tetragonal Ir2MoHg (space group P4/mmm, no. 123) was studied in DFT (LDA), where its volume per atom equals 15.1 A^3/atom.